Simulation summary

DFT (r2SCAN) run on Na4S8UY3 (R-3m) finished: V/N = 23.1 Å³/atom
DFT (r2SCAN) run on Ba3O9Pu2Zn (P-3m1) finished: V/N = 15.3 Å³/atom
DFT (r2SCAN) run on Cu2ZrTeSe2 (C2/m) finished: V/N = 23.5 Å³/atom
r2SCAN+rVV10 run on C8H13N3O5 (P21) finished: V/N = 8.4 Å³/atom
DFT (r2SCAN) run on Cu4Ga3GeSr2 (P-4m2) finished: V/N = 18.7 Å³/atom
DFT (r2SCAN) run on B4Mn5Sc2 (Fmmm) finished: V/N = 11.5 Å³/atom
DFT (r2SCAN) run on Nb4InSnC2 (P-6m2) finished: V/N = 15.8 Å³/atom
DFT (r2SCAN) run on Ag2MgSc3 (P4/mmm) finished: V/N = 21.1 Å³/atom
DFT (r2SCAN) run on Ca3P6Si4 (P21/m) finished: V/N = 21.1 Å³/atom
DFT (r2SCAN) run on In3Pd2Y (Immm) finished: V/N = 21.5 Å³/atom
DFT (r2SCAN) run on BaAgInF6 (P312) finished: V/N = 18.5 Å³/atom
DFT (r2SCAN) run on CrV3 (Immm) finished: V/N = 12.7 Å³/atom
DFT (r2SCAN) run on PPd3Sr (P4mm) finished: V/N = 18.9 Å³/atom
DFT (r2SCAN) run on Ag2AlAu3 (Cmmm) finished: V/N = 17.0 Å³/atom
DFT (r2SCAN) run on Co9PdV2 (P4/mmm) finished: V/N = 11.4 Å³/atom
DFT (r2SCAN) run on Tl3PbCu2F9 (C2/m) finished: V/N = 16.2 Å³/atom